At the HSE06 level, RbAc6P5Te2 in R-3m shows a ΔEf of -1.68 eV/atom. According to r2SCAN, RhZnAl2 in Fm-3m, No. 225 has a ΔEf of -0.50 eV/atom. At the r2SCAN+rVV10 level, Cs2LiAlAsP in Pbam, No. 55 shows a ΔEf of -0.79 eV/atom. According to r2SCAN+rVV10, K2Ag8MnAl5F28 in P2/m has a ΔEf of -2.77 eV/atom. According to r2SCAN, YBi3O6 in R3c, No. 161 has a ΔEf of -1.91 eV/atom. According to r2SCAN, ordered Mg0.5Cd0.5Te in P-4m2, No. 115 has a ΔEf of -0.81 eV/atom. According to r2SCAN+rVV10, HgZn3Si21P3 in P-31m has a ΔEf of -0.04 eV/atom. According to r2SCAN+rVV10, ZrCu2As2 in P6_3/mmc, No. 194 has a ΔEf of -0.52 eV/atom.